Within PET-MAD corrected by r²SCAN, by classical dynamics, Cu3Zr2N2S3 (R3m) (element: Cu, temperature: 600, vacancies: 4) (remark: from a line fitted to a curved Arrhenius plot) is found to have an activation energy for Cu diffusion with 4% Cu vacancies from MD with a DFT-corrected potential of 0.46 eV.